DD-r²SCAN predicts that an interstitial H atom adjacent to a Cu dopant on a Ga site in ZB GaAs (total magnetic moment 1 μB for q = 0 and 0 μB for q = -1) (remark: such values missed their lab check) has a vertical emission energy if radiative (electron capture at charge 0) of 1.01 eV, a vertical photoionization energy (electron release from charge -1) of 1.16 eV, a vertical emission energy if radiative (hole capture at charge -1) of 0.19 eV and a vertical photoionization energy (hole release from charge 0) of 0.33 eV.
HSE06 predicts that an interstitial H atom adjacent to an Y dopant on a Zr site in ordered Hf₀.₅Zr₀.₅O₂ in Pc (overall spin moment 1 μB when the defect charge is -1, 0 μB when it is -2, metastable arrangement when it is -2) (remark: one charge is never the lowest (negative U); the host also self-traps holes; such energies were too low in their lab check) has a vertical emission energy if radiative (hole capture at charge -2) of 0.77 eV.
HSE06 gives N on O's site next to N on O's site in monoclinic HfO2 in P21/c (on the O site with 3 Hf neighbours at a mean 2.08 Å and the O site with 3 Hf neighbours at a mean 2.08 Å, net spin 2 μB at charge +2 and 1 μB at charge +1) (remark: the spin is unsure; such energies were too low in their lab check) a vertical emission energy if radiative (electron capture at charge +2) of 1.96 eV and a vertical photoionization energy (electron release from charge +1) of 4.48 eV.
HISS predicts that S on O's site next to a vacancy of Ga in beta-Ga2O3 in C2/m (on the Ga site with 4 O neighbours at a mean 1.84 Å and the O site with 3 Ga neighbours at a mean 1.91 Å, net spin 0 μB at charge -1 and 1 μB at charge -2, in a metastable form at charge -1) (remark: the same atoms are lower as another defect; a lower electronic state was found; one charge is never the lowest (negative U); the host also self-traps holes; such values missed their lab check) has a vertical emission energy if radiative (hole capture at charge -2) of 0.60 eV.
DD-r²SCAN gives W on C's site in C in Fd-3m (net spin 2 μB at charge 0 and 1 μB at charge -1) (remark: such values missed their lab check) a vertical emission energy if radiative (electron capture at charge 0) of 1.07 eV, a vertical photoionization energy (electron release from charge -1) of 1.13 eV, a vertical emission energy if radiative (hole capture at charge -1) of 4.46 eV and a vertical photoionization energy (hole release from charge 0) of 4.51 eV.
r²SCAN predicts that Pt at a substitutional site adjacent to Al at a substitutional site in diamond cubic Si in Fd-3m (total magnetic moment 0 μB for q = +1 and 1 μB for q = 0) (remark: such energies were too low in their lab check) has a vertical emission energy if radiative (electron capture at charge +1) of 0.49 eV, a vertical photoionization energy (electron release from charge 0) of 0.67 eV, a vertical emission energy if radiative (hole capture at charge 0) of 0.10 eV and a vertical photoionization energy (hole release from charge +1) of 0.28 eV.
r²SCAN predicts that a Tc dopant on a Si site in beta-Si₃N₄ in P6₃/m (overall spin moment 2 μB when the defect charge is -3, 3 μB when it is -4, metastable arrangement when it is -3) (remark: one charge is never the lowest (negative U); an unsure charge correction; such energies were too low in their lab check) has a vertical emission energy if radiative (electron capture at charge -3) of 0.68 eV, a vertical photoionization energy (electron release from charge -4) of 2.99 eV, a vertical emission energy if radiative (hole capture at charge -4) of 1.99 eV and a vertical photoionization energy (hole release from charge -3) of 4.30 eV.
HISS gives Sr on Zr's site in monoclinic ZrO2 in P21/c (net spin 1 μB at charge -1 and 0 μB at charge -2) (remark: one charge is never the lowest (negative U); the host also self-traps holes; such values missed their lab check) a vertical emission energy if radiative (hole capture at charge -2) of 0.07 eV and a vertical photoionization energy (hole release from charge -1) of 3.34 eV.
HSE06 predicts that a N monovacancy adjacent to a Ga dopant on an Al site in w-AlN (total magnetic moment 0 μB for q = +3 and 1 μB for q = +2) (remark: such energies were too low in their lab check) has a vertical emission energy if radiative (electron capture at charge +3) of 3.56 eV and a vertical photoionization energy (hole release from charge +3) of 2.03 eV.
HISS predicts that Ni on Ti's site in anatase TiO2 in I41/amd (net spin 0 μB at charge 0 and 1 μB at charge -1) (remark: the same atoms are lower as another defect; the host also self-traps holes; such values missed their lab check) has a vertical emission energy if radiative (hole capture at charge -1) of 0.26 eV and a vertical photoionization energy (hole release from charge 0) of 2.39 eV.
HISS predicts that Re on Sn's site in rutile SnO2 in P42/mnm (net spin 1 μB at charge +2 and 2 μB at charge +1) (remark: such values missed their lab check) has a vertical emission energy if radiative (electron capture at charge +2) of 1.02 eV, a vertical photoionization energy (electron release from charge +1) of 2.94 eV, a vertical emission energy if radiative (hole capture at charge +1) of 1.11 eV and a vertical photoionization energy (hole release from charge +2) of 3.03 eV.
HISS predicts that a Si monovacancy adjacent to a Ti dopant on a Si site in 4H-SiC (one Si(h) and one Si(k) site, total magnetic moment 2 μB in charge state 0 and 3 μB in charge state -1, metastable configuration for charge 0) (remark: the same atoms are lower as another defect; may be a broken-symmetry spin state; the spin is unsure; the pair isn't bound at some charges; such values missed their lab check) has a vertical emission energy if radiative (electron capture at charge 0) of 1.94 eV, a vertical photoionization energy (electron release from charge -1) of 2.57 eV, a vertical emission energy if radiative (hole capture at charge -1) of 1.11 eV and a vertical photoionization energy (hole release from charge 0) of 1.74 eV.
HSE06 predicts that F on O's site next to a vacancy of O in alpha-Al2O3 in R-3c (net spin 0 μB at charge +3 and 1 μB at charge +2, in a metastable form at charge +3) (remark: the pair isn't bound at some charges; such energies were too low in their lab check) has a vertical emission energy if radiative (electron capture at charge +3) of 3.48 eV, a vertical photoionization energy (electron release from charge +2) of 6.64 eV, a vertical emission energy if radiative (hole capture at charge +2) of 1.47 eV and a vertical photoionization energy (hole release from charge +3) of 4.63 eV.
r²SCAN predicts that an In monovacancy adjacent to a Mo dopant on an In site in bixbyite In₂O₃ in Ia-3 (6-fold O-coordinated In site (mean distance 2.19 Å) and 6-fold O-coordinated In site (mean distance 2.19 Å), total magnetic moment 0 μB for q = +2 and 1 μB for q = +1, metastable configuration for q = +1) (remark: one charge is never the lowest (negative U); the host also self-traps holes; such energies were too low in their lab check) has a vertical emission energy if radiative (hole capture at charge +1) of 0.65 eV.
DD-r²SCAN gives an interstitial H atom adjacent to an Al dopant on a Si site in alpha-quartz SiO₂ (total magnetic moment 1 μB for q = -1 and 0 μB for q = -2) (remark: one charge is never the lowest (negative U); the pair isn't bound at some charges; such values missed their lab check) a vertical emission energy if radiative (electron capture at charge -1) of 0.16 eV, a vertical photoionization energy (electron release from charge -2) of 5.63 eV, a vertical emission energy if radiative (hole capture at charge -2) of 4.95 eV and a vertical photoionization energy (hole release from charge -1) of 10.42 eV.
r²SCAN gives a Li dopant on a Ga site in 3C-GaP (total magnetic moment 1 μB for q = -1 and 0 μB for q = -2) (remark: depends on the cell's size; such energies were too low in their lab check) a vertical emission energy if radiative (electron capture at charge -1) of 1.44 eV, a vertical photoionization energy (electron release from charge -2) of 1.57 eV, a vertical emission energy if radiative (hole capture at charge -2) of 0.27 eV and a vertical photoionization energy (hole release from charge -1) of 0.40 eV.
HSE06 predicts that an O interstitial in hexagonal La₂O₃ in P-3m1 (total magnetic moment 1 μB for q = +1 and 0 μB for q = 0) (remark: one charge is never the lowest (negative U); such energies were too low in their lab check) has a vertical emission energy if radiative (electron capture at charge +1) of 3.43 eV.
HSE06 gives an As monovacancy in zinc-blende AlAs in F-43m (total magnetic moment 1 μB for q = 0 and 0 μB for q = -1) (remark: one charge is never the lowest (negative U); such energies were too low in their lab check) a vertical emission energy if radiative (electron capture at charge 0) of 0.32 eV, a vertical photoionization energy (electron release from charge -1) of 1.34 eV, a vertical emission energy if radiative (hole capture at charge -1) of 0.74 eV and a vertical photoionization energy (hole release from charge 0) of 1.76 eV.
r²SCAN predicts that a Ga monovacancy adjacent to an In dopant on a Ga site in wurtzite GaN (total magnetic moment 2 μB for q = +1 and 3 μB for q = 0) (remark: the same atoms are lower as another defect; may be a broken-symmetry spin state; the spin is unsure; such energies were too low in their lab check) has a vertical emission energy if radiative (electron capture at charge +1) of 2.05 eV and a vertical photoionization energy (hole release from charge +1) of 0.31 eV.
HSE06 gives a vacancy of O in cubic Sc2O3 in Ia-3 (net spin 0 μB at charge +2 and 1 μB at charge +1) (remark: such energies were too low in their lab check) a vertical emission energy if radiative (electron capture at charge +2) of 1.13 eV, a vertical photoionization energy (electron release from charge +1) of 3.40 eV, a vertical emission energy if radiative (hole capture at charge +1) of 2.30 eV and a vertical photoionization energy (hole release from charge +2) of 4.58 eV.
DD-r²SCAN gives a B dopant on a Si site in sinoite (Si₂N₂O) (total magnetic moment 2 μB for q = +1 and 1 μB for q = 0) (remark: such values missed their lab check) a vertical emission energy if radiative (electron capture at charge +1) of 5.72 eV, a vertical photoionization energy (electron release from charge 0) of 7.99 eV, a vertical emission energy if radiative (hole capture at charge 0) of 0.06 eV and a vertical photoionization energy (hole release from charge +1) of 2.33 eV.